Computed values

We ran r²SCAN+rVV10 on SnPuHgCl6 (P312, no. 149) and found that its distance to the next valence band of its spin is 0.16 eV.